the Cd4ZnTe5 (010) surface (Cm, monoclinic) (9.0 Å thick layer) was studied in DFT (r2SCAN), where its surface energy equals 0.26 J/m2.